Simulation summary

We ran scalar-relativistic r²SCAN on a free pair of neutral hafnium and tungsten atoms (lowest electronic state identified) and found that its HOMO eigenvalue at an interatomic distance of 0.9 Å is -5.42 eV, its HOMO eigenvalue at an interatomic distance of 1 Å is -4.92 eV, its HOMO eigenvalue at an interatomic distance of 1.1 Å is -4.65 eV, its HOMO eigenvalue at an interatomic distance of 1.2 Å is -4.54 eV, its HOMO eigenvalue at an interatomic distance of 1.3 Å is -4.19 eV and its HOMO eigenvalue at an interatomic distance of 1.4 Å is -3.55 eV.
We ran scalar-relativistic r²SCAN on a free pair of neutral nickel and tantalum atoms (lowest electronic state identified) and found that its HOMO eigenvalue at an interatomic distance of 1.4 Å is -3.89 eV, its HOMO eigenvalue at an interatomic distance of 1.5 Å is -3.80 eV, its HOMO eigenvalue at an interatomic distance of 1.6 Å is -3.71 eV, its HOMO eigenvalue at an interatomic distance of 1.8 Å is -3.56 eV and its HOMO eigenvalue at an interatomic distance of 2 Å is -3.51 eV.